DFT results

The reaction P(SiH3)3(g) + Cl* → P(SiH3)2* + SiH3Cl(g) (exchange with a surface group; the two bonds swap partners) at a surface Si atom on chlorine-passivated silicon (110) surface (surface cell area 1.25 nm²) was studied in r²SCAN+rVV10 (remark: includes the strain of a crowded layer), where its P-Si internuclear distance across the new bond in the optimized product structure equals 2.33 Å. Within CCSD(T)//PBE0-D3(BJ), the gas-phase reaction GaH2(iPr) → GaH3 + propene (remark: not checked against measurements) is found to have a reaction enthalpy at 298 K of 93.3 kJ/mol. fragmentation of a free Mn(OH) molecule into Mn⁺ + OH⁻ by inelastic electron scattering was studied in B2GP-PLYP-D3(BJ)//ωB97X-D3(BJ) (remark: not checked against measurements), where its reaction threshold energy from thermochemistry at 0 K equals 8.83 eV. N on O's site next to N on O's site in bixbyite In2O3 (Ia-3) (in its lowest form at each charge) was studied in HSE06 (remark: not checked against measurements), where its relaxation volume in charge state +3 with the Fermi level at the valence band maximum equals 14.4 Å3 and its relaxation volume (charge state +3, electron reservoir at the CBM) equals 32.2 Å3. Within r²SCAN + T-matrix, Ge on Mg's site in MgO (Fm-3m) (neutral) (remark: not checked against measurements) is found to have a resonance frequency for phonon scattering of 4.3 THz. The ligand transfer F* + Al(C2H5)3 → C2H5* + AlF(C2H5)2, which hands C2H5 to a top Hf atom (originally bonded to 5 F and 1 O) on F-covered amorphous HfO₂ (6.7 F atoms/nm²) (surface unit cell of 1.19 nm²) was studied in r²SCAN+rVV10 (remark: one patch of a glass that a learned potential made; the surface is metastable, as it has a lower form), where its C-Hf separation at the saddle point (bond formed in the reaction) equals 2.42 Å, its Al-F separation at the saddle point (bond formed in the reaction) equals 1.80 Å, its interatomic Al-C distance in the activated complex (bond cleaved by the reaction) equals 2.28 Å, its interatomic F-Hf distance in the activated complex (bond cleaved by the reaction) equals 2.12 Å and its lower bound for the TS imaginary mode (magnitude) equals 80 1/cm. Within r²SCAN, an O vacancy near the SiO₂/strained-Si₀.₇₅Ge₀.₂₅(001) interface, strain set by Si (within a-SiO₂, 2.7 Å beyond interface 1, first shell of 2 Si) (remark: one site in one model; one charge is only metastable; not converged with the cell's size; the same calculation in HSE06 missed its lab check) is found to have a thermodynamic charge transition level ε(+2/+1) referenced to the Si₀.₇₅Ge₀.₂₅ valence band maximum of -0.90 eV and a thermodynamic charge transition level ε(+2/0) referenced to the Si₀.₇₅Ge₀.₂₅ valence band maximum of -1.95 eV. GaCl(OH)⁻ formation through loss of neutral OH in DEA to gaseous GaCl(OH)₂ was studied in r²SCAN-D4//ωB97X-D3(BJ) (remark: not checked against measurements), where its reaction threshold energy from thermochemistry at 0 K equals 1.57 eV. Tetrakis(dimethylamido)hafnium adsorbed on a full inhibitor layer of butanethiol (bound by BuSH + OH* → C4H9S* + H2O; 5.7 per nm²) on wurtzite CoO(0001) with 5.7 bridging OH per nm² (a model of cobalt's native oxide) (1.40 nm² cell) was studied in optB88-vdW//r²SCAN+rVV10 (remark: not checked against measurements; this method nearly closes the oxide's gap), where its energy change on adsorption of the intact molecule (negative if bound) equals -0.78 eV. The initial uptake of Ge2H6 with no inhibitor on bare Si(100), with buckled dimers (p(2×2)) versus amorphous Si3N4 with 4.3 NH2 and 4.3 NH per nm² (partial pressure of the precursor: 10 Pa) was studied in transition-state theory on HSE06-D3(BJ)//r²SCAN+rVV10 (no better than guessing on published processes) (remark: r2SCAN+rVV10 missed its lab check on sticking probabilities; first steps on ideal surfaces, not a film's selectivity; one patch of a glass that a learned potential made; the limits are for a further step that takes 1 s or no time; the slab has a lower form; this approach missed its lab check on selectivity), where its lower bound for the base-10 logarithm of the ratio of uptake rates on clean, unterminated Si versus Si₃N₄ at 400 °C equals 4.6, its lower bound for the base-10 logarithm of the ratio of uptake rates on clean, unterminated Si versus Si₃N₄ at 500 °C equals 4.3, its lower bound for the base-10 logarithm of the ratio of uptake rates on clean, unterminated Si versus Si₃N₄ at 600 °C equals 3.2, its upper limit at 400 °C of log10(uptake rate on bare Si / uptake rate on Si₃N₄) equals 10.1, its upper limit at 500 °C of log10(uptake rate on bare Si / uptake rate on Si₃N₄) equals 9.2 and its upper limit at 600 °C of log10(uptake rate on bare Si / uptake rate on Si₃N₄) equals 7.6. In on Ge's site at the extrinsic stacking fault on (111) in Ge (Fd-3m) (charge -1) was studied in r²SCAN (VASP) (remark: not checked against measurements), where its segregation energy at the site closest to the fault plane (negative = bound) equals 0.004 eV and its ΔE_seg (most favorable site near the fault, negative = segregation favored) equals -0.026 eV. A P interstitial in tetragonal TiBaO₃ (P4mm) was studied in DD-RSH-CAM (remark: the perfect host is probably unstable at 0 K; a lower state may be missing; this method missed its lab check), where its transition level (-/3+) above Ev equals 3.95 eV and its transition level (-/3+) below Ec equals 0.41 eV. Within LDA, rutile-phase TiO₂ containing 1 Ca in place of Ti and 1 vacant O site per 12 formula units (lowest arrangement found, stress-free, space group Pm, the ideal rutile cell's axes a ≤ b, single domain at 0 K and fixed strain) (remark: the same calculation in r2SCAN+rVV10 missed its lab check; the rutile cell is partly reconstructed; the rutile cell can't hold a distortion that may lower it; functionals disagree on whether it's polar; the cell is polar, so this may be a frozen ferroelectric's response; undoped rutile TiO2 comes out much too soft) is found to have a dielectric constant along c between fields of ±1 MV/cm of 169, a ΔPc at 1 MV/cm (E ∥ c, stiffer sense) of 11.23 μC/cm2, an energy-storage density W at E = 1 MV/cm (E ∥ c, stiffer polarity) of 4.95 J/cm³, a dielectric polarization induced by a c-axis bias of 1 MV/cm of the softer polarity of 18.55 μC/cm2 and an energy stored per unit volume at 1 MV/cm with the field along c in the more easily polarised sense of 8.32 J/cm³. the cleavage by aqueous HF of the Zr–N bond in a Zr(OH)₃-NHZr(OH)₃ cluster modeling the oxidized surface of zirconium nitride (1 M etchant, 3 more waters treated explicitly, bond from the metal to the incoming group forms first) was studied in ωB97M-V/SMD//B3LYP-D4 (remark: this method missed its lab check; includes the metal's uptake of water; the metal may hold too few waters; forms with a further bridge, which can be much lower, were left out), where its electronic energy of the pre-reaction complex with respect to the separated reactants equals -218.8 kJ/mol, its Eel(TS1, Zr-F formation) − Eel(separated reactants) equals -190.3 kJ/mol, its reaction intermediate electronic energy (bond not yet cleaved, incoming non-water group coordinated to the metal, zero at infinitely separated reactants) equals -248.2 kJ/mol and its product complex (PC) electronic energy relative to infinitely separated reactants equals -291.6 kJ/mol. Within harmonic transition-state theory on RPBE//rev-vdW-DF2, the elementary step Al(C₂H₅)Cl₂* → Al(C₂H₅)Cl* + Cl* at the Al/Rh-terminated (110) surface of RhAl is found to have a lg(k_fwd/s⁻¹) at 200 °C of 11.6, a lg(k_fwd/s⁻¹) at 300 °C of 11.7, a lg(k_fwd/s⁻¹) at 400 °C of 11.9, a log10 of the reverse rate constant in s⁻¹ at 300 °C, per site at unit coverages of 11.1 and a log10 of the reactive sticking coefficient at 300 °C of -0.1. Within RPBE, a regular Al-O bond near the interface of Al2O3 on GaN(0001) (1.6 Å into the amorphous Al2O3 from interface 1, the Ga face, (0001), of GaN against Al2O3, total charge 0, reaction: among the atoms of Al-O + HF, a step that breaks O-Al, Al-O and O-Al and forms Ga-O, O-Al, O-Al, O-Al, Al-O and Al-F) (remark: one path at one site in one model; a more direct path may be much lower; not checked against measurements) is found to have an apparent activation energy relative to the separated neutral site and gas-phase HF of 2.21 eV.